Calculated properties

| formula | space group | functional | result |
|---|---|---|---|
| Mg₂Ni₂RhZn₅ | P4/mbm | DFT-r2SCAN | average net Bader charge per Mg atom 1.58 e; average net Bader charge per Ni atom -0.89 e; average net Bader charge per Rh atom -0.78 e; average net Bader charge per Zn atom -0.12 e |
| Sr₃Al₃Si₂ | Cmcm | DFT-r2SCAN | average net Bader charge per Sr atom 1.32 e; average net Bader charge per Si atom -2.40 e |
| Sc4MgPd3 | P4/mmm | DFT-r2SCAN | average net Bader charge per Sc atom 1.48 e; average net Bader charge per Mg atom 1.08 e; average net Bader charge per Pd atom -2.34 e |
| Ti7Pd | I4/mmm | DFT-r2SCAN | average net Bader charge per Ti atom 0.33 e; average net Bader charge per Pd atom -2.30 e |
| SmMo6Se8 | R-3 | DFT-r2SCAN | average net Bader charge per Sm atom 1.91 e; average net Bader charge per Mo atom 0.82 e; average net Bader charge per Se atom -0.85 e |
| TiNi₄Ga₃ | P4/mmm | DFT-r2SCAN | average net Bader charge per Ti atom 1.42 e; average net Bader charge per Ni atom -0.51 e; average net Bader charge per Ga atom 0.21 e |
| Mg₈B₅N₁₀I | Imma | DFT-r2SCAN | average net Bader charge per Mg atom 1.72 e; average net Bader charge per B atom 2.20 e; average net Bader charge per N atom -2.39 e; average net Bader charge per I atom -0.84 e |
| Cs₃Pb₂MgF₉ | P3̄m1 | DFT-r2SCAN | average net Bader charge per Cs atom 0.91 e; average net Bader charge per Pb atom 1.57 e; average net Bader charge per Mg atom 1.79 e; average net Bader charge per F atom -0.85 e |
| Rb₃Np₃TiS₈ | R3̄m | r²SCAN+rVV10 | average net Bader charge per Rb atom 0.81 e; average net Bader charge per Np atom 1.90 e; average net Bader charge per Ti atom 1.84 e; average net Bader charge per S atom -1.25 e |
| Li₃Sc₃GeS₈ | R3̄m | DFT-r2SCAN | average net Bader charge per Li atom 0.90 e; average net Bader charge per Sc atom 1.88 e; average net Bader charge per Ge atom 1.45 e; average net Bader charge per S atom -1.23 e |
| La₆Co₁₃In | I4/mcm | DFT-r2SCAN | average net Bader charge per La atom 1.04 e; average net Bader charge per Co atom -0.33 e; average net Bader charge per In atom -1.95 e |
| VCu₂Au₃ | P4/mmm | DFT-r2SCAN | average net Bader charge per V atom 1.13 e; average net Bader charge per Cu atom 0.34 e; average net Bader charge per Au atom -0.61 e |
| ZrPd₆Zn | P4/mmm | DFT-r2SCAN | average net Bader charge per Zr atom 1.82 e; average net Bader charge per Pd atom -0.39 e; average net Bader charge per Zn atom 0.52 e |
| Ba₃Au₃Sn₈ | C2/m | DFT-r2SCAN | average net Bader charge per Ba atom 1.27 e; average net Bader charge per Au atom -0.96 e; average net Bader charge per Sn atom -0.12 e |
| YUS4 | C2/m | r²SCAN+rVV10 | average net Bader charge per Y atom 2.04 e; average net Bader charge per U atom 2.19 e; average net Bader charge per S atom -1.06 e |
| CaCu₂ | P6/mmm | DFT-r2SCAN | average net Bader charge per Ca atom 1.38 e; average net Bader charge per Cu atom -0.69 e |
| Ba₃Ti₂TaO₉ | P3̄m1 | r²SCAN+U | average net Bader charge per Ba atom 1.57 e; average net Bader charge per Ti atom 2.24 e; average net Bader charge per Ta atom 2.92 e; average net Bader charge per O atom -1.35 e |
| UNi₂Al₃ | P6/mmm | DFT-r2SCAN | average net Bader charge per U atom 1.37 e; average net Bader charge per Ni atom -2.14 e; average net Bader charge per Al atom 0.97 e |
| HfTiCSb | P6₃mc | DFT-r2SCAN | average net Bader charge per Hf atom 1.68 e; average net Bader charge per Ti atom 1.51 e; average net Bader charge per C atom -2.18 e; average net Bader charge per Sb atom -1.00 e |
| Mn₅Sn₇ | I4mm | DFT-r2SCAN | average net Bader charge per Mn atom 0.29 e; average net Bader charge per Sn atom -0.21 e |
| KTiCl₃ | P1 | r²SCAN+U+rVV10 | average net Bader charge per K atom 0.88 e; average net Bader charge per Ti atom 1.51 e; average net Bader charge per Cl atom -0.80 e |
| KBaMnCl₅ | C2/c | r²SCAN+U+rVV10 | average net Bader charge per K atom 0.88 e; average net Bader charge per Ba atom 1.62 e; average net Bader charge per Mn atom 1.42 e; average net Bader charge per Cl atom -0.78 e |
| LaIn₂Bi₃ | Cmmm | r²SCAN+rVV10 | average net Bader charge per La atom 1.28 e; average net Bader charge per In atom 0.15 e; average net Bader charge per Bi atom -0.52 e |
| Mg₂Pd₈Sb | C2/m | DFT-r2SCAN | average net Bader charge per Mg atom 1.60 e; average net Bader charge per Pd atom -0.48 e; average net Bader charge per Sb atom 0.64 e |
| Fr₃TlAs₂ | Ibam | r²SCAN+rVV10 | average net Bader charge per Fr atom 0.68 e; average net Bader charge per Tl atom 0.26 e; average net Bader charge per As atom -1.15 e |
| Cs₂KMnF₆ | I4/mmm | r²SCAN+U | average net Bader charge per Cs atom 0.92 e; average net Bader charge per K atom 0.89 e; average net Bader charge per Mn atom 2.04 e; average net Bader charge per F atom -0.79 e |
| CaPtAu₂Ga₄ | R3̄m | DFT-r2SCAN | average net Bader charge per Ca atom 1.46 e; average net Bader charge per Pt atom -1.32 e; average net Bader charge per Au atom -1.06 e; average net Bader charge per Ga atom 0.49 e |
| Fe5As | Cmmm | DFT-r2SCAN | average net Bader charge per Fe atom 0.14 e; average net Bader charge per As atom -0.72 e |
| AuBi2Sb2 | C2/m | r²SCAN+rVV10 | average net Bader charge per Au atom -0.62 e; average net Bader charge per Bi atom 0.18 e; average net Bader charge per Sb atom 0.13 e |
| CrFe₃Ni₁₂ | P4/mmm | DFT-r2SCAN | average net Bader charge per Cr atom 0.82 e; average net Bader charge per Fe atom 0.52 e; average net Bader charge per Ni atom -0.20 e |
| La₂Ni₂Ag | P4/mbm | DFT-r2SCAN | average net Bader charge per La atom 1.29 e; average net Bader charge per Ni atom -0.90 e; average net Bader charge per Ag atom -0.78 e |
| SrCaPd2 | Fm-3m | DFT-r2SCAN | average net Bader charge per Sr atom 1.29 e; average net Bader charge per Ca atom 1.35 e; average net Bader charge per Pd atom -1.32 e |